## a-Fe<sub>0.72</sub>Co<sub>0.15</sub>B<sub>0.13</sub>
r²SCAN results
remark: a learned potential made the glass
constant-volume specific heat (harmonic approximation, 500 K): 0.471 J/g·K
constant-volume specific heat (harmonic approximation, 600 K): 0.478 J/g·K

## non-crystalline BCH (atomic ratio B:C:H = 10:45:45, ρ = 2.194 g/cm³)
r2SCAN+rVV10 results
remark: a learned potential made the glass; the glass is under strong stress
constant-volume specific heat (harmonic approximation, 500 K): 1.75 J/g·K
constant-volume specific heat (harmonic approximation, 600 K): 2.04 J/g·K

## amorphous Fe₇₃Si₁₃B₁₄ alloy (at.%)
r²SCAN results
remark: a learned potential made the glass
constant-volume specific heat (harmonic approximation, 500 K): 0.512 J/g·K
constant-volume specific heat (harmonic approximation, 600 K): 0.521 J/g·K

## non-crystalline Te<sub>0.4</sub>Ge<sub>0.34</sub>Se<sub>0.26</sub>
r2SCAN+rVV10 results
remark: a learned potential made the glass
constant-volume specific heat (harmonic approximation, 100 K): 0.192 J/g·K
constant-volume specific heat (harmonic approximation, 150 K): 0.222 J/g·K
constant-volume specific heat (harmonic approximation, 200 K): 0.237 J/g·K
constant-volume specific heat (harmonic approximation, 250 K): 0.244 J/g·K
constant-volume specific heat (harmonic approximation, 300 K): 0.248 J/g·K
constant-volume specific heat (harmonic approximation, 400 K): 0.253 J/g·K